{"compound": "In4Ir2Sc5", "space_group": "Pbam", "method": "r²SCAN", "number of electrons in occupied 3d states per Sc atom": 1.8, "occupied Sc 3d band center relative to the Fermi level [eV]": -1.99, "number of electrons in occupied 5d states per Ir atom": 8.1, "occupied Ir 5d band center relative to the Fermi level [eV]": -2.73, "number of electrons in occupied 5s states per In atom": 1.2, "occupied In 5s band center relative to the Fermi level [eV]": -5.97}
{"compound": "C16H17NO3S", "space_group": "P-1", "method": "r²SCAN+rVV10", "number of electrons in occupied 2p states per C atom": 2.8, "occupied C 2p band center relative to the valence band maximum [eV]": -4.94, "number of electrons in occupied 1s states per H atom": 0.7, "occupied H 1s band center relative to the valence band maximum [eV]": -5.58, "number of electrons in occupied 2p states per O atom": 4.5, "occupied O 2p band center relative to the valence band maximum [eV]": -4.03}
{"compound": "Ca2NiPt4Ge3", "space_group": "P-4m2", "method": "r²SCAN", "number of electrons in occupied 3d states per Ni atom": 8.9, "occupied Ni 3d band center relative to the Fermi level [eV]": -1.32, "number of electrons in occupied 5d states per Pt atom": 9.1, "occupied Pt 5d band center relative to the Fermi level [eV]": -4.03, "number of electrons in occupied 4s states per Ge atom": 1.5, "occupied Ge 4s band center relative to the Fermi level [eV]": -9.42}
{"compound": "CdPd3", "space_group": "I4/mmm", "method": "r²SCAN", "number of electrons in occupied 4d states per Pd atom": 9.5, "occupied Pd 4d band center relative to the Fermi level [eV]": -2.34, "number of electrons in occupied 4d states per Cd atom": 10, "occupied Cd 4d band center relative to the Fermi level [eV]": -8.69}
{"compound": "PdPt9Sn2", "space_group": "P4/mmm", "method": "r²SCAN", "number of electrons in occupied 4d states per Pd atom": 9.2, "occupied Pd 4d band center relative to the Fermi level [eV]": -2.59, "number of electrons in occupied 5d states per Pt atom": 9.0, "occupied Pt 5d band center relative to the Fermi level [eV]": -3.34, "number of electrons in occupied 5s states per Sn atom": 1.4, "occupied Sn 5s band center relative to the Fermi level [eV]": -8.49}
{"compound": "MoPt6Zn", "space_group": "P4/mmm", "method": "r²SCAN", "number of electrons in occupied 4d states per Mo atom": 5.1, "occupied Mo 4d band center relative to the Fermi level [eV]": -3.68, "number of electrons in occupied 5d states per Pt atom": 9.0, "occupied Pt 5d band center relative to the Fermi level [eV]": -3.80, "number of electrons in occupied 3d states per Zn atom": 10, "occupied Zn 3d band center relative to the Fermi level [eV]": -7.39}
{"compound": "Bi3Br7Se", "space_group": "P3m1", "method": "r²SCAN+rVV10", "number of electrons in occupied 6s states per Bi atom": 2.0, "occupied Bi 6s band center relative to the valence band maximum [eV]": -9.48, "number of electrons in occupied 6p states per Bi atom": 2.1, "number of electrons in occupied 4p states per Se atom": 4.4, "occupied Se 4p band center relative to the valence band maximum [eV]": -1.41, "number of electrons in occupied 4p states per Br atom": 5.3}
{"compound": "Ir2PtZn6", "space_group": "P6/mmm", "method": "r²SCAN", "number of electrons in occupied 5d states per Ir atom": 8.5, "occupied Ir 5d band center relative to the Fermi level [eV]": -2.64, "number of electrons in occupied 5d states per Pt atom": 9.3, "occupied Pt 5d band center relative to the Fermi level [eV]": -3.61, "number of electrons in occupied 3d states per Zn atom": 10, "occupied Zn 3d band center relative to the Fermi level [eV]": -7.77}
{"compound": "Sc3Sn2", "space_group": "P4/mbm", "method": "r²SCAN", "number of electrons in occupied 3d states per Sc atom": 1.8, "occupied Sc 3d band center relative to the Fermi level [eV]": -1.30, "number of electrons in occupied 5s states per Sn atom": 1.4, "occupied Sn 5s band center relative to the Fermi level [eV]": -7.70, "number of electrons in occupied 5p states per Sn atom": 3.3, "occupied Sn 5p band center relative to the Fermi level [eV]": -2.44}
{"compound": "H8Mg2RuYb", "space_group": "P-3m1", "method": "r²SCAN", "number of electrons in occupied 5d states per Yb atom": 1.6, "occupied Yb 5d band center relative to the valence band maximum [eV]": -5.42, "number of electrons in occupied 4f states per Yb atom": 13.9, "occupied Yb 4f band center relative to the valence band maximum [eV]": -0.17, "number of electrons in occupied 4d states per Ru atom": 7.8, "occupied Ru 4d band center relative to the valence band maximum [eV]": -4.61}
{"compound": "tetragonal InLiO2", "method": "r²SCAN", "number of electrons in occupied 5s states per In atom": 0.5, "occupied In 5s band center relative to the valence band maximum [eV]": -4.66, "number of electrons in occupied 5p states per In atom": 0.8, "occupied In 5p band center relative to the valence band maximum [eV]": -2.94, "number of electrons in occupied 2p states per O atom": 5.1, "occupied O 2p band center relative to the valence band maximum [eV]": -1.74}
{"compound": "Ba2Cd2O2SSe", "space_group": "P3m1", "method": "r²SCAN+rVV10", "number of electrons in occupied 4p states per Se atom": 5.3, "occupied Se 4p band center relative to the valence band maximum [eV]": -1.58, "number of electrons in occupied 3p states per S atom": 5.3, "occupied S 3p band center relative to the valence band maximum [eV]": -1.89}
{"compound": "Ga3In", "space_group": "P63/mmc", "method": "r²SCAN", "number of electrons in occupied 4p states per Ga atom": 1.7, "occupied Ga 4p band center relative to the Fermi level [eV]": -4.15}
{"compound": "Bi14Br16Pd", "space_group": "P-1", "method": "r²SCAN+rVV10", "number of electrons in occupied 6s states per Bi atom": 1.9, "occupied Bi 6s band center relative to the valence band maximum [eV]": -10.16, "number of electrons in occupied 6p states per Bi atom": 2.6, "number of electrons in occupied 4d states per Pd atom": 9.3, "occupied Pd 4d band center relative to the valence band maximum [eV]": -2.51, "number of electrons in occupied 4p states per Br atom": 5.4}
{"compound": "CaMg2Sb2", "space_group": "P-3m1", "method": "r²SCAN+rVV10", "number of electrons in occupied 5s states per Sb atom": 1.8, "occupied Sb 5s band center relative to the valence band maximum [eV]": -9.06, "number of electrons in occupied 5p states per Sb atom": 5.0, "occupied Sb 5p band center relative to the valence band maximum [eV]": -2.10}
{"compound": "La4Rh2Zn5", "space_group": "P2/m", "method": "r²SCAN", "number of electrons in occupied 3d states per Zn atom": 10, "occupied Zn 3d band center relative to the Fermi level [eV]": -7.30}
{"compound": "Cs2F6GaLi", "space_group": "P-3m1", "method": "r²SCAN", "number of electrons in occupied 2p states per F atom": 5.7, "occupied F 2p band center relative to the valence band maximum [eV]": -0.96}
{"compound": "Br2IORb5", "space_group": "Immm", "method": "r²SCAN+rVV10", "number of electrons in occupied 4p states per Rb atom": 6.0, "occupied Rb 4p band center relative to the valence band maximum [eV]": -11.95, "number of electrons in occupied 2p states per O atom": 5.4, "occupied O 2p band center relative to the valence band maximum [eV]": -0.66, "number of electrons in occupied 5p states per I atom": 5.7, "occupied I 5p band center relative to the valence band maximum [eV]": -3.71}
{"compound": "TiAsS", "space_group": "Immm", "method": "r²SCAN", "number of electrons in occupied 3d states per Ti atom": 2.8, "occupied Ti 3d band center relative to the Fermi level [eV]": -2.52, "number of electrons in occupied 4s states per As atom": 1.6, "occupied As 4s band center relative to the Fermi level [eV]": -11.07, "number of electrons in occupied 4p states per As atom": 3.5, "occupied As 4p band center relative to the Fermi level [eV]": -3.43}
{"compound": "Cl3InKLi", "space_group": "P21/m", "method": "r²SCAN+rVV10", "number of electrons in occupied 3p states per K atom": 6.0, "occupied K 3p band center relative to the valence band maximum [eV]": -12.62, "number of electrons in occupied 5s states per In atom": 1.8, "occupied In 5s band center relative to the valence band maximum [eV]": -1.92, "number of electrons in occupied 5p states per In atom": 0.9, "number of electrons in occupied 3p states per Cl atom": 5.7}
{"compound": "C28H36O2S4Si2", "space_group": "P-1", "method": "r²SCAN+rVV10", "number of electrons in occupied 2p states per O atom": 4.5, "occupied O 2p band center relative to the valence band maximum [eV]": -4.93, "number of electrons in occupied 3p states per S atom": 3.8, "occupied S 3p band center relative to the valence band maximum [eV]": -4.20}
{"compound": "TaNbMnFe", "space_group": "F-43m", "method": "r²SCAN", "number of electrons in occupied 3d states per Fe atom": 6.8, "occupied Fe 3d band center relative to the Fermi level [eV]": -2.21}
{"compound": "LaMg6Y2", "space_group": "P6/mmm", "method": "r²SCAN", "number of electrons in occupied 5d states per La atom": 3.0, "occupied La 5d band center relative to the Fermi level [eV]": -1.28, "number of electrons in occupied 4f states per La atom": 0.1, "occupied La 4f band center relative to the Fermi level [eV]": -0.72, "number of electrons in occupied 4d states per Y atom": 2.6, "occupied Y 4d band center relative to the Fermi level [eV]": -1.19}
{"compound": "Ba2Ga3Sn4Zn", "space_group": "P-4m2", "method": "r²SCAN", "number of electrons in occupied 5p states per Ba atom": 6.0, "occupied Ba 5p band center relative to the Fermi level [eV]": -14.36, "number of electrons in occupied 3d states per Zn atom": 10, "occupied Zn 3d band center relative to the Fermi level [eV]": -7.62, "number of electrons in occupied 4s states per Ga atom": 1.3, "occupied Ga 4s band center relative to the Fermi level [eV]": -6.62}
{"compound": "GaScZr", "space_group": "I4mm", "method": "r²SCAN", "number of electrons in occupied 4p states per Ga atom": 2.4, "occupied Ga 4p band center relative to the Fermi level [eV]": -2.50}
{"compound": "Ni2Pt3Rh3", "space_group": "Pmmm", "method": "r²SCAN", "number of electrons in occupied 3d states per Ni atom": 8.7, "occupied Ni 3d band center relative to the Fermi level [eV]": -2.20, "number of electrons in occupied 4d states per Rh atom": 8.2, "occupied Rh 4d band center relative to the Fermi level [eV]": -2.89, "number of electrons in occupied 5d states per Pt atom": 8.9, "occupied Pt 5d band center relative to the Fermi level [eV]": -3.86}
{"compound": "In3PdSr", "space_group": "Pnma", "method": "r²SCAN", "number of electrons in occupied 4d states per Pd atom": 9.4, "occupied Pd 4d band center relative to the Fermi level [eV]": -3.30, "number of electrons in occupied 5s states per In atom": 1.2, "occupied In 5s band center relative to the Fermi level [eV]": -5.42, "number of electrons in occupied 5p states per In atom": 2.2, "occupied In 5p band center relative to the Fermi level [eV]": -2.65}
{"compound": "HfRh5Si", "space_group": "P4/mmm", "method": "r²SCAN", "number of electrons in occupied 5d states per Hf atom": 2.9, "occupied Hf 5d band center relative to the Fermi level [eV]": -2.69, "number of electrons in occupied 4d states per Rh atom": 8.3, "occupied Rh 4d band center relative to the Fermi level [eV]": -2.56, "number of electrons in occupied 3p states per Si atom": 2.7, "occupied Si 3p band center relative to the Fermi level [eV]": -4.01}
{"compound": "Bi4PtRh2", "space_group": "Fdd2", "method": "r²SCAN", "number of electrons in occupied 4d states per Rh atom": 8.5, "occupied Rh 4d band center relative to the Fermi level [eV]": -2.44, "number of electrons in occupied 5d states per Pt atom": 9.0, "occupied Pt 5d band center relative to the Fermi level [eV]": -3.63, "number of electrons in occupied 6s states per Bi atom": 1.8, "occupied Bi 6s band center relative to the Fermi level [eV]": -11.25}
{"compound": "Au2Cu2Se7", "space_group": "P-1", "method": "r²SCAN+rVV10", "number of electrons in occupied 3d states per Cu atom": 9.7, "occupied Cu 3d band center relative to the valence band maximum [eV]": -1.97, "number of electrons in occupied 5d states per Au atom": 9.3, "occupied Au 5d band center relative to the valence band maximum [eV]": -4.81, "number of electrons in occupied 4p states per Se atom": 4.4, "occupied Se 4p band center relative to the valence band maximum [eV]": -3.38}
{"compound": "CaCrCuSe3", "space_group": "P21/m", "method": "r²SCAN", "number of electrons in occupied 3d states per Cu atom": 9.8, "occupied Cu 3d band center relative to the valence band maximum [eV]": -2.53, "number of electrons in occupied 3d states per Cr atom": 4.7, "occupied Cr 3d band center relative to the valence band maximum [eV]": -2.94, "number of electrons in occupied 4p states per Se atom": 4.9, "occupied Se 4p band center relative to the valence band maximum [eV]": -3.61}
{"compound": "GeNiSn", "space_group": "Pnma", "method": "r²SCAN", "number of electrons in occupied 3d states per Ni atom": 8.9, "occupied Ni 3d band center relative to the Fermi level [eV]": -2.40, "number of electrons in occupied 5s states per Sn atom": 1.4, "occupied Sn 5s band center relative to the Fermi level [eV]": -7.87, "number of electrons in occupied 5p states per Sn atom": 2.6, "occupied Sn 5p band center relative to the Fermi level [eV]": -4.19}